| Crystal | Space group | Case | Functional | Remark | Result |
|---|---|---|---|---|---|
| W interstitial in a-GeSe | - | net charge 0, mean of the cells | r2SCAN+rVV10 on r2SCAN geometries | not checked against measurements; a learned potential made the glass; a saddle is unconfirmed; a lower path may be missing | energy barrier to migrate 10 Å from the most stable site 3.26 eV |
| one S atom on free-standing graphene with a single C vacancy whose 3 rim atoms are replaced by N | - | - | HSE06-D3(BJ) on r2SCAN+rVV10 geometries | r2SCAN+rVV10 missed the one such barrier measured; bonds of the sheet break open; the atom probably desorbs more easily than it passes; partly strain, at r2SCAN+rVV10's lattice constant | barrier to cross the sheet from the site where it first adsorbs 3.29 eV |
| reaction Co(CO)4* → Co(CO)3* + CO* on the Co/Si termination of CoSi(100) precovered by H at 12.8 per nm² | - | A = 1.17 nm² | rev-vdW-DF2 | further bonds break past the saddle | d(Co–C) at the transition state for the bond being cleaved 2.39 Å; transition-state imaginary-mode wavenumber with immobile slab atoms, sign dropped 136 cm-1; transition-state net Bader charge of the adsorbate -0.51 e; change in forward activation energy on including zero-point energy -0.06 eV |
| hydroxyl-covered hexagonal La2O3(0001) bearing 10.0 OH groups per square nanometer | - | C atom (in CHO2; bonded to H and 2 O) of reacted HCOOH (split into CHO2 (on La) and H (on O)), 0.83 nm⁻² coverage | PBEsol ΔSCF on r2SCAN+rVV10 geometries | not checked against measurements; one of several forms of this termination; the surface is metastable, as it has a lower form; other products may be lower; a little less sure, as it converged slowly | C 1s XPS chemical shift with respect to C bound to H and 2 O in gas-phase HCOOH -3.71 eV |
| reactant complex of the gas-phase reaction MoCp2 + SiH(OSiH3)3 → MoH(Si(OSiH3)3)Cp2 | - | triplet; second reactant: a molecular model of a hydride; surface modeled: silica | PW6B95-D3(BJ)//ωB97X-D3(BJ) | not checked against measurements | ΔH_298 with respect to the isolated reactants -27.5 kJ/mol |
| transition state of the gas-phase protolysis WO2Cl2 + (CH3)2NNH2 → WO2(CH3N(CH3)NH)Cl + HCl | - | singlet reaction channel | ωB97X-D3(BJ) | - | r_W–Cl (breaking bond) 2.99 Å; W–Cl Mayer BO (bond being broken) 0.26; r_H–N (breaking bond) 1.41 Å; H–N Mayer BO (bond being broken) 0.28; incipient W–N bond distance 2.06 Å; Mayer bond order (MBO) of the W–N bond being formed 1.02 |
| wurtzite AlN | P63mc, hexagonal | aluminum-site germanium next to a vacancy on the nitrogen sublattice, total magnetic moment 1 μB for q = -1 and 0 μB for q = -2, metastable configuration at q = -1 | HSE06 | one charge is never the lowest (negative U) | ΔQ (-1/-2) 2.95 amu^½ Å; largest atomic displacement between the -1 and -2 charge states 0.28 Å |
| NbSi2 | P6222 | Fe on Si's site, rich limits set by the pure elements or spontaneous vacancies, ignoring other compounds | r²SCAN | not checked against measurements | defect formation energy of dissolved Fe, Nb-rich chemical potentials, bulk Fe reference 0.68 eV; defect formation energy of dissolved Fe, Si-rich chemical potentials, bulk Fe reference 1.48 eV |